r²SCAN+rVV10 gives a shorted capacitor of polar (Pca21) Hf0.5Zr0.5O2 (111) between Ru(0001) electrodes (6 cation planes thick, ordered alloy, hcp Ru strained to fit the film, abrupt single-domain model, polarization counted from cubic fluorite) (remark: not checked against measurements) a through-thickness electric field in the film (positive along P, negative against it) of 1.4 MV/cm.
PBEsol on r²SCAN+rVV10 geometries predicts that the short-circuited ZrB₂(0001)/Pca2_1-ZrO₂(001)/ZrB₂(0001) heterostructure with each electrode terminated by its B plane (8 cation layers, mismatch taken up by straining the AlB₂-type ZrB₂, abrupt interfaces, no domain walls, P = 0 taken at cubic fluorite) (remark: not checked against measurements) has a through-thickness electric field in the film (positive along P, negative against it) of 0.7 MV/cm.
RPBE on r²SCAN+rVV10 geometries gives a metal–ferroelectric–metal stack (Pca2_1 Hf₀.₅Zr₀.₅O₂ (001) film, TaN (001) electrodes, short-circuited) (d = 8 cation planes, ordered cation sublattice, B1-phase TaN strained to be commensurate with the film, one domain, abrupt junctions, P referred to the cubic fluorite parent phase) (remark: not checked against measurements; the electrode is strained by up to 6.9%) a through-thickness electric field in the film (positive along P, negative against it) of -1.5 MV/cm.
TASK on r²SCAN+rVV10 geometries gives a shorted capacitor of tetragonal (P4mm) BaTiO3 (001) between Pd(001) electrodes (16 cation planes thick, ending in TiO2 below and BaO above, fcc Pd strained to fit the film, abrupt single-domain model, polarized toward the top interface) (remark: not checked against measurements) a through-thickness electric field in the film (positive along P, negative against it) of 0.3 MV/cm.
PBEsol on r²SCAN+rVV10 geometries predicts that a tetragonal P4mm PbTiO₃(001) ferroelectric capacitor with Pt(001) electrodes under short-circuit boundary conditions (17 cation planes thick, ending in PbO, fcc Pt strained to fit the film, abrupt single-domain model, with Sr in place of all the outermost cations at its top interface, polarized toward the top interface) (remark: not checked against measurements; carriers spilled into the film in r2SCAN+rVV10, so barriers and fields reflect a pinned band edge, not the interface) has a through-thickness electric field in the film (positive along P, negative against it) of -3.9 MV/cm.
PBEsol in Quantum ESPRESSO on r²SCAN+rVV10 geometries predicts that a hexagonal wurtzite Al₀.₆₇Sc₀.₃₃N(0001) slab between the Ta-terminated (111) surfaces of two TaC electrodes shorted together (ferroelectric: 8 cation layers, single domain, ordering: zigzag minority-cation chains, electrodes: rock-salt TaC strained to the ferroelectric, interfaces: abrupt) (remark: not checked against measurements; carriers spilled into the film in r2SCAN+rVV10, so barriers and fields reflect a pinned band edge, not the interface) has a through-thickness electric field in the film (positive along P, negative against it) of -6.4 MV/cm.
RPBE on r²SCAN+rVV10 geometries gives a zero-bias MIM junction of FE Hf₀.₅Zr₀.₅O₂(001) (Pca2_1) with Mo(110) on both sides (8 cation planes thick, ordered alloy, bcc Mo strained to fit the film, abrupt single-domain model, polarization counted from cubic fluorite, with 1/2 O added and 1/2 H added for each outermost cation at its top interface, polarized away from the top interface) (remark: not checked against measurements) a through-thickness electric field in the film (positive along P, negative against it) of -2.1 MV/cm.
LDA on r²SCAN+rVV10 geometries gives tetragonal-phase (P4mm) BaTiO₃(001) with SrO-terminated SrRuO₃(001) top and bottom contacts shorted together (thickness 17 cation planes, terminated by TiO₂, in-plane biaxial strain -0.6%, SrRuO₃ in the cubic perovskite structure strained to match the ferroelectric, abrupt junctions, single-domain state) (remark: not checked against measurements; sensitive to spin; a band edge may be pinned at the Fermi level) a through-thickness electric field in the film (positive along P, negative against it) of -2.5 MV/cm.